Formula	Space group	System	Functional	Coherence fraction κC/(κP + κC) at 300 K from r2SCAN BTE calculations with one element's mass modified [%]	Four-phonon scattering fraction for heat-carrying modes at 300 K from the Boltzmann transport equation with r2SCAN and an altered atomic mass for one element [%]	Λ50 at 300 K (phonon BTE, r2SCAN, mass of one element changed) [nm]	BTE-calculated LTC along the a axis at 300 K using r2SCAN with one element assigned a different mass [W m-1 K-1]	b-axis lattice thermal conductivity at 300 K (BTE, r2SCAN) with the atomic mass of one element changed [W m-1 K-1]	Phonon thermal conductivity in the c direction at 300 K from the BTE with r2SCAN force constants and one element assigned a different mass [W m-1 K-1]
AlSb	F-43m	temperature: 300, mass of: Al, mass: 9.0	Boltzmann equation in r2SCAN+rVV10, with Al's mass set to 9	0.49	15.0	384.8	64.87	64.87	64.87
CuAu-ordered GaAlN2	-	temperature: 300, grain: 20, mass of: Al, mass: 69.7	Boltzmann equation in r2SCAN, with Al's mass set to 69.7	0.02	5.9	240.4	231.08	231.08	215.75
KZn2ScO4	R-3m	temperature: 300, mass of: Sc, mass: 115.0	Boltzmann equation in r2SCAN, with Sc's mass set to 115	1.93	5.9	48.0	15.51	15.51	7.75
Be3SiAs2Te2	#115	temperature: 300, mass of: Be, mass: 28.1	Boltzmann equation in r2SCAN, with Be's mass set to 28.1	0.14	8.1	257.7	51.21	51.21	32.60
LiTmMgS3	#44	temperature: 300, mass of: Li, mass: 23.0	Boltzmann equation in r2SCAN+rVV10, with Li's mass set to 23	7.40	15.7	24.9	3.54	3.49	1.95
pyrochlore Y2Ge2O7	Fd-3m	temperature: 300, mass of: Y, mass: 45.0	Boltzmann equation in r2SCAN, with Y's mass set to 45	9.49	3.4	43.7	8.05	8.05	8.05
CuGaTeS	#9	temperature: 300, mass of: Te, mass: 79.0	Boltzmann equation in r2SCAN, with Te's mass set to 79	1.17	9.7	219.0	7.62	6.70	8.24
RaIn4Se7	#7	temperature: 300, mass of: Ra, mass: 40.0	Boltzmann equation in r2SCAN, with Ra's mass set to 40	44.60	20.7	8.4	0.39	0.34	0.35
AlC2P	I-42d	temperature: 300, grain: 20, mass of: P, mass: 14.8	Boltzmann equation in r2SCAN, with P's mass set to 14.8	0.16	1.4	411.5	206.44	206.44	202.32
AlSi2ON3	P21/m	temperature: 300, grain: 20, mass of: Al, mass: 9.0	Boltzmann equation in r2SCAN, with Al's mass set to 9	0.12	2.7	194.0	94.14	252.79	94.25
zinc-blende magnesium sulfide	-	temperature: 300, mass of: Mg, mass: 65.4	Boltzmann equation in r2SCAN, with Mg's mass set to 65.4	0.54	13.2	174.7	30.77	30.77	30.77
LiAuGa2Te4	#121	temperature: 300, mass of: Au, mass: 107.9	Boltzmann equation in r2SCAN+rVV10, with Au's mass set to 107.9	11.37	30.4	9.3	1.19	1.19	0.58
HgZn3Se4	#215	temperature: 300, grain: 50, mass of: Hg, mass: 65.4	Boltzmann equation in r2SCAN+rVV10, with Hg's mass set to 65.4	3.90	27.9	36.7	4.59	4.59	4.59
Be2SiO4	R-3	temperature: 300, mass of: Si, mass: 178.5	Boltzmann equation in r2SCAN, with Si's mass set to 178.5	1.00	1.9	422.0	40.07	40.07	53.84
Pt2Se3S	#164	temperature: 300, mass of: Pt, mass: 96.0	Boltzmann equation in r2SCAN+rVV10, with Pt's mass set to 96	0.39	4.0	91.6	61.10	61.10	1.14
Lu2SeS2	#71	temperature: 300, mass of: Se, mass: 127.6	Boltzmann equation in r2SCAN+rVV10, with Se's mass set to 127.6	0.97	14.9	39.2	9.50	7.71	4.73
beryllium polonide	#186	temperature: 300, mass of: Po, mass: 127.6	Boltzmann equation in r2SCAN, with Po's mass set to 127.6	0.03	28.4	233.6	72.32	72.32	71.65
ZnBeS2	#122	temperature: 300, mass of: Be, mass: 65.4	Boltzmann equation in r2SCAN, with Be's mass set to 65.4	1.00	10.0	266.3	29.81	29.81	28.70
hafnium germanate	#65	temperature: 300, grain: 20, mass of: Ge, mass: 118.7	Boltzmann equation in r2SCAN, with Ge's mass set to 118.7	1.00	4.0	45.3	15.63	20.69	23.29
ZnBeO2	#122	temperature: 300, mass of: Zn, mass: 9.0	Boltzmann equation in r2SCAN, with Zn's mass set to 9	0.66	4.0	87.4	80.31	80.31	71.12
GeSi3C4	#121	temperature: 300, grain: 20, mass of: Ge, mass: 28.1	Boltzmann equation in r2SCAN, with Ge's mass set to 28.1	0.09	1.2	625.4	372.56	372.56	337.07
cubic ruthenium diselenide	-	temperature: 300, mass of: Se, mass: 32.1	Boltzmann equation in r2SCAN, with Se's mass set to 32.1	1.00	2.0	125.9	25.67	25.67	25.67
PaBeCSb	P4/nmm	temperature: 300, mass of: Be, mass: 65.4	Boltzmann equation in r2SCAN, with Be's mass set to 65.4	1.36	16.0	13.9	8.92	8.92	1.24
HgZnTe2	#160	temperature: 300, mass of: Hg, mass: 112.4	Boltzmann equation in r2SCAN, with Hg's mass set to 112.4	4.38	30.4	17.6	2.06	2.06	1.80
Y3O4Br	#63	temperature: 300, mass of: Br, mass: 300.0	Boltzmann equation in r2SCAN, with Br's mass set to 300	6.99	5.3	42.4	5.23	3.76	3.79
Be2Si5N8	Pmn21	temperature: 300, mass of: Be, mass: 40.1	Boltzmann equation in r2SCAN, with Be's mass set to 40.1	0.53	1.9	338.6	77.87	51.37	87.06
NaInSnP2	R3m	temperature: 300, mass of: Na, mass: 1.0	Boltzmann equation in r2SCAN+rVV10, with Na's mass set to 1	0.66	11.9	56.1	10.77	10.77	3.60
Ba3GaN3	#176	temperature: 300, mass of: Ba, mass: 226.0	Boltzmann equation in r2SCAN, with Ba's mass set to 226	8.45	9.7	22.5	1.75	1.75	3.10
BeWN2	#186	temperature: 300, mass of: N, mass: 3.0	Boltzmann equation in r2SCAN, with N's mass set to 3	0.06	5.7	265.8	105.20	105.20	109.83
GaGe2As	#160	temperature: 300, mass of: Ga, mass: 27.0	Boltzmann equation in r2SCAN+rVV10, with Ga's mass set to 27	0.55	10.9	211.8	46.16	46.16	30.02
ZnBeTe2	I-42d	temperature: 300, mass of: Zn, mass: 24.3	Boltzmann equation in r2SCAN+rVV10, with Zn's mass set to 24.3	0.84	18.5	155.8	33.37	33.37	29.29
CsRb2VTe4	#62	temperature: 300, mass of: Rb, mass: 132.9	Boltzmann equation in r2SCAN+rVV10, with Rb's mass set to 132.9	40.00	14.0	10.0	0.25	0.27	0.26